We ran DFT (PBEsol) on intermetallic NbMoW (Imma, No. 74) and found that its cell volume per atom is 16.9 A^3/atom.
We ran hybrid DFT (HSE06) on HfIrCu (Cmcm) and found that its bulk modulus B$_0$ is 188 GPa.
When BaCu$_2$GeS$_4$ (P3$_1$21, No. 152) (+1.6% biaxial strain in (0001), no Poisson relaxation) is calculated with DFT (r2SCAN), the lowest q = 0 optical phonon frequency ν$_{opt}$ (minus sign if imaginary) is 47.54 cm^-1, the average ε$_∞$ is 7.032 and the n$_∞$ (orientational average) is 2.652.
We ran HSE06+D3(BJ) on LaHCl$_2$ (P6$_3$/mmc, No. 194) and found that its formation enthalpy is -2.11 eV atom⁻¹.
We ran PBE0 on the cesium barium bismuth antimonide Cs$_2$Ba$_2$BiSb (P$\bar{4}$m2, No. 115) and found that its elastic stiffness c33 is 29.80 GPa, its elastic stiffness c44 is 4.32 GPa, its ν (Hill average) is 0.341, its speed of sound (longitudinal, polycrystalline) is 2.353 km s⁻¹, its transverse acoustic velocity v$_T$ in polycrystalline form is 1.156 km s⁻¹ and its Debye temperature from elastic wave velocities is 102.4 K.
We ran SCAN+rVV10 on GaAl3 (Cmmm) and found that its N(E) within ~0.2 eV of E$_F$ is 0.369 states/eV per atom.
We ran B3LYP on MnGa2Se4 (I-4) (-3.6% biaxial strain in the (001) plane) and found that its lowest q = 0 optical phonon frequency ν$_{opt}$ (minus sign if imaginary) is 76.04 cm^-1.
We ran DFT (PBEsol) on HfFePt2 (P4/mmm) (remark: doubtful: it relaxed to a cell whose proportions differ from the given one's by over 8%) and found that its net magnetization is 0.47 μB per atom.